compound; system; method; remark; ΔE_ZPE of the reaction [eV]
Si0.5Ge0.5(001)-(2×1) at the Si in-plane lattice parameter (ε = −2.0%), otherwise clean; "reaction SnH2* → SnH* + H* (decomposition of an adsorbed fragment; the group's H moves to a surface Ge atom that is bonded to its site) bridging neighbouring atoms of two dimers in one row (Si and Si), 2.36 nm² simulation cell"; r²SCAN+rVV10; "a state with two lone dangling bonds may have a lower, spin-polarized form; one random arrangement of the alloy"; 0.00